Computed values

Task: estimate the PBE result for a (100) slab of NbAs2 (niobium diarsenide) (#12) (film thickness 4.1 Å).
Answer: WF 5.02 eV